- W2GeSi3 in Amm2, orthorhombic, neutral missing Ge atom, 36-atom cell: PBE mean outward relaxation of the nearest neighbours around the defect -0.068 angstrom, maximum atomic displacement in the host lattice 0.206 angstrom
- BiSb3Te6 in Cm, monoclinic, neutral Bi on the Sb site (site 3 of 3), 30-atom cell: PBEsol mean outward relaxation of the nearest neighbours around the defect 0.051 angstrom, maximum atomic displacement in the host lattice 0.069 angstrom
- HgZnSSe in R3m, rhombohedral, neutral missing Hg atom (site 2 of 4), 48-atom cell: PBEsol mean outward relaxation of the nearest neighbours around the defect -0.373 angstrom, maximum atomic displacement in the host lattice 0.441 angstrom
- In4TeSe2S in R3m, rhombohedral, neutral missing In atom (site 3 of 4), 32-atom cell: PBE+D3(BJ) mean outward relaxation of the nearest neighbours around the defect -0.733 angstrom, maximum atomic displacement in the host lattice 1.320 angstrom
- GaAl2N3 in P3m1, trigonal, neutral missing N atom (site 3 of 6), 48-atom cell: PBE mean outward relaxation of the nearest neighbours around the defect -0.065 angstrom, maximum atomic displacement in the host lattice 0.091 angstrom
- Si2CGe in R3m, rhombohedral, neutral C on the Ge site, 28-atom cell: PBE mean outward relaxation of the nearest neighbours around the defect -0.311 angstrom, maximum atomic displacement in the host lattice 0.330 angstrom
- Ru2Pt in R32, neutral Ru-on-Pt antisite, 24-atom cell: r2SCAN mean outward relaxation of the nearest neighbours around the defect -0.026 angstrom, maximum atomic displacement in the host lattice 0.034 angstrom
- Ge3Si7 in R3m, neutral Si-on-Ge antisite (next to 4 Ge), 40-atom cell: PBEsol mean outward relaxation of the nearest neighbours around the defect -0.037 angstrom, maximum atomic displacement in the host lattice 0.047 angstrom
- ZrNbN2 in P-3m1, trigonal, neutral missing N atom (next to 6 Zr), 32-atom cell: PBE mean outward relaxation of the nearest neighbours around the defect 0.030 angstrom, maximum atomic displacement in the host lattice 0.030 angstrom
- CoNi2B3 in Amm2, orthorhombic, neutral missing B atom (site 3 of 4), 36-atom cell: PBE mean outward relaxation of the nearest neighbours around the defect -0.016 angstrom, maximum atomic displacement in the host lattice 0.075 angstrom
- CoZnO3 in R-3, rhombohedral, neutral missing Co atom, 40-atom cell: PBE mean outward relaxation of the nearest neighbours around the defect 0.214 angstrom, maximum atomic displacement in the host lattice 0.354 angstrom
- ZrTiSi2 in Pmn21, neutral Si vacancy (next to 2 Si, 4 Ti and 3 Zr), 32-atom cell: PBEsol mean outward relaxation of the nearest neighbours around the defect -0.014 angstrom, maximum atomic displacement in the host lattice 0.105 angstrom
- Ag10Cu2Sn3Sb in Pm, monoclinic, neutral missing Ag atom (site 7 of 10), 32-atom cell: r2SCAN mean outward relaxation of the nearest neighbours around the defect -0.079 angstrom, maximum atomic displacement in the host lattice 0.670 angstrom
- Ge2STe in Cm, monoclinic, neutral missing S atom, 36-atom cell: LDA mean outward relaxation of the nearest neighbours around the defect -0.088 angstrom, maximum atomic displacement in the host lattice 0.332 angstrom
- wurtzite GaN in P63mc, neutral Ga vacancy, 36-atom cell: PBEsol mean outward relaxation of the nearest neighbours around the defect 0.184 angstrom, maximum atomic displacement in the host lattice 0.212 angstrom
- ScInN2 in Pmm2, orthorhombic, neutral Sc on the In site (site 1 of 3), 24-atom cell: r2SCAN mean outward relaxation of the nearest neighbours around the defect -0.049 angstrom, maximum atomic displacement in the host lattice 0.072 angstrom
- NiFe in R-3m, neutral Ni vacancy, 32-atom cell: PBEsol mean outward relaxation of the nearest neighbours around the defect -0.023 angstrom, maximum atomic displacement in the host lattice 0.039 angstrom
- GeSi2N4 in Pm, monoclinic, neutral missing N atom (site 3 of 8), 28-atom cell: PBE mean outward relaxation of the nearest neighbours around the defect -0.073 angstrom, maximum atomic displacement in the host lattice 0.157 angstrom
- GaS in P63mc, neutral Ga vacancy (site 2 of 4), 48-atom cell: PBE+D3(BJ) mean outward relaxation of the nearest neighbours around the defect -0.611 angstrom, maximum atomic displacement in the host lattice 1.206 angstrom
- SnGe3 in P63mc, hexagonal, neutral Ge on the Sn site, 32-atom cell: PBE mean outward relaxation of the nearest neighbours around the defect -0.112 angstrom, maximum atomic displacement in the host lattice 0.125 angstrom
- In2Al5As7 in I-4m2, neutral Al-on-As antisite (site 4 of 4), 28-atom cell: PBEsol mean outward relaxation of the nearest neighbours around the defect 0.097 angstrom, maximum atomic displacement in the host lattice 0.101 angstrom
- YAlO3 in Pnma, neutral Al-on-Y antisite, 40-atom cell: r2SCAN mean outward relaxation of the nearest neighbours around the defect -0.091 angstrom, maximum atomic displacement in the host lattice 0.478 angstrom
- Pt3PdSi4 in Pm, monoclinic, neutral missing Si atom (site 2 of 4), 32-atom cell: PBEsol mean outward relaxation of the nearest neighbours around the defect -0.008 angstrom, maximum atomic displacement in the host lattice 0.158 angstrom
- L10 TiGa, neutral Ti on the Ga site, 32-atom cell: PBEsol mean outward relaxation of the nearest neighbours around the defect -0.002 angstrom, maximum atomic displacement in the host lattice 0.028 angstrom
- Ba2ZrTiO6 in Fm-3m, cubic, neutral missing Ti atom, 40-atom cell: r2SCAN mean outward relaxation of the nearest neighbours around the defect 0.130 angstrom, maximum atomic displacement in the host lattice 0.130 angstrom
- HfNbAl6 in C2/m, monoclinic, neutral missing Al atom (next to 8 Al, 2 Hf and 2 Nb), 48-atom cell: PBE mean outward relaxation of the nearest neighbours around the defect -0.022 angstrom, maximum atomic displacement in the host lattice 0.085 angstrom
- rock salt stannous selenide in Fm-3m, cubic, neutral missing Se atom, 32-atom cell: PBEsol mean outward relaxation of the nearest neighbours around the defect -0.178 angstrom, maximum atomic displacement in the host lattice 0.404 angstrom
- In6P3AsSb2 in P3m1, trigonal, neutral Sb on the P site (site 2 of 3), 36-atom cell: PBE mean outward relaxation of the nearest neighbours around the defect 0.200 angstrom, maximum atomic displacement in the host lattice 0.244 angstrom
- SnSi9 in Cm, monoclinic, neutral Sn on the Si site (site 6 of 9), 30-atom cell: r2SCAN mean outward relaxation of the nearest neighbours around the defect 0.169 angstrom, maximum atomic displacement in the host lattice 0.173 angstrom
- ScVS2Se2 in P3m1, trigonal, neutral S on the Se site (next to 3 Sc), 24-atom cell: PBE+D3(BJ) mean outward relaxation of the nearest neighbours around the defect -0.035 angstrom, maximum atomic displacement in the host lattice 0.040 angstrom
- GeSi7 in C2/m, monoclinic, neutral missing Si atom (site 1 of 7), 32-atom cell: PBEsol (remark: doubtful: the cell, or its vacuum, may be too small for this result) mean outward relaxation of the nearest neighbours around the defect 0.176 angstrom, maximum atomic displacement in the host lattice 0.819 angstrom
- CuPt-ordered InGaP2, neutral missing In atom, 28-atom cell: PBEsol mean outward relaxation of the nearest neighbours around the defect -0.376 angstrom, maximum atomic displacement in the host lattice 0.480 angstrom